formula	symmetry	system	theory	remark	total energy with respect to the R3m configuration with 29% unlike-atom pairs [meV/atom]
In4Ga3As7	R3m	R3m order with 14% unlike pairs	r²SCAN	doubtful: it includes the strain energy of another functional's geometry	-0.667
In4Ga3Sb7	R3m	R3m order with 14% unlike pairs	PET-OMAD-S (machine-learned potential)	-	-0.342